DFT results

Q: What does r²SCAN molecular dynamics give for the recoil ejection of AlF2 from the surface of fluorinated α-Al2O3(0001), with 15.3 bridging F per nm², then modified (O replaced by 2 F: 1.5 per nm²) (kick along the outward normal to the group AlF2 as a whole, which has 3 Al-F bonds to the surface and whose Al lies 1.10 Å below the highest atom, 1.37 nm² cell at 0 K, one trajectory after a recoil of 11.42 eV)?
A: The net restoring force F acting on the recoiling AlF$_{2}$ at 94.11 fs is 0.53 eV/Å.